DFT results

formula; space group; system; observed; functional; remark; result
ZrTiAs; P4/nmm; -; -; DFT-PBE; -; volume 17.8 Å³ per atom
tetragonal yttrium oxide fluoride; No. 129; -; YOF (phase not stated): density 5.18 g/cm³; DFT (r2SCAN); -; "density 5.14 g/cm³; energy above competing phases 17 meV/atom; cohesive energy 6.81 eV/atom"
WSe2: monolayer WSe2 with 3 Si added and 2 Se removed, structure 299c4a; -; -; -; our DFT code (PBEsol); -; energy from the start -1.25 eV
GdAl4; Imma; -; -; DFT (r2SCAN); -; volume 19.0 Å³ per atom
ZnTe with 35% CdTe, doped with 10^17 cm⁻³ As, grown at 900 °C with anion share 0; -; -; -; HSE (33% exact exchange) defect energies in mass action; -; "log10 of the holes per cm³ 16.94; log10 of the solubility per cm³ 19.36; supersaturation -1.01 eV"
V2O3(SeO4)2; No. 15; -; -; DFT (r2SCAN); -; volume 13.0 Å³ per atom
Ca3Ga2N4; No. 15; -; -; the study of doping limits (r2SCAN, against HSE06's band edges); -; "n-type doping limit below the conduction-band bottom 0.73 eV; p-type doping limit above the valence-band top 0.31 eV"
CdCl2-type magnesium dichloride; -; -; band gap 9.2 eV; DD-RSH-CAM; -; computed band gap 9.05 eV
Mg2Cd2Se3Te on In2PAs at +0.5% strain, cation first; -; -; -; VASP (PBE); positive if it keeps its carrier in the second material; "valence band offset 1.00 eV; conduction band offset 0.134 eV"
PrFeB4; No. 55; -; -; DFT (r2SCAN); -; energy of formation -0.41 eV per atom
diamond (C) containing 10^19.4 B atoms/cm³, synthesized in 10^−1 bar of hydrogen at 1700 °C and subsequently heat-treated at 600 °C; -; -; -; VASP (PBEsol); hydrogen from H2 or its compound with the anion, whichever gives it the lower chemical potential; "log10 of the holes per cm³ 18.27; log10 of the solubility per cm³ 20.32; supersaturation -0.800 eV"
Ba2Pt; No. 225; -; -; r2SCAN+rVV10; -; energy of formation -0.66 eV per atom
YIrGe2; No. 71; -; -; DFT (r2SCAN); -; "density 9.34 g/cm³; energy above competing phases -29 meV/atom; cohesive energy 5.62 eV/atom; states at Fermi level 0.28 per eV per atom"
K2NiF6 (potassium hexafluoronickelate); No. 225; start: r²SCAN; -; GW (G0W0@r2SCAN); -; computed band gap 5.85 eV
La2RhSi; No. 38; -; -; DFT (r2SCAN); -; "density 6.76 g/cm³; cohesive energy 5.29 eV/atom; states at Fermi level 1.00 per eV per atom"
CsPd2Pb; No. 129; (001) surface; -; r2SCAN+rVV10; -; work function 2.26 eV
Hg4OF6; No. 137; -; -; DFT (r2SCAN); -; net moment 0.00 μB per atom
PdPtBe2; No. 225; (100) surface; -; DFT-PBE; -; surface energy 1.73 J/m²
TiSe2 (titanium(IV) selenide); No. 186; -; -; rev-vdW-DF2; -; energy of formation -1.14 eV per atom
Ag(100)|NiO|NiO|MgO at +1.3% strain; -; -; -; VASP (PBE+U); -; "work function 2.94 eV; ordering energy 46.2 meV; work of separation 0.468 J/m²"
δ-yttrium(II) hydride; -; -; density 4.3 g/cm³; DFT (r2SCAN); -; "density 4.29 g/cm³; cohesive energy 3.73 eV/atom; states at Fermi level 0.216 per eV per atom"
Cd2Br3Cl; R-3m; -; -; r2SCAN+rVV10; -; "density 4.96 g/cm³; energy above competing phases 3 meV/atom; cohesive energy 2.54 eV/atom"
Co2PtCu; No. 164; (0001) surface; -; learned potential, on a structure that it relaxed and DFT didn't; -; "adsorption energy of C by a learned potential, on a structure that it relaxed and DFT didn't 3.64 eV; adsorption energy of CH3 by a learned potential, on a structure that it relaxed and DFT didn't 0.62 eV; adsorption energy of C less that of CH3 by a learned potential, on a structure that it relaxed and DFT didn't 3.01 eV"
Ba2HfSe4; I4/mmm; -; -; hybrid DFT (HSE06); -; computed least direct gap 1.34 eV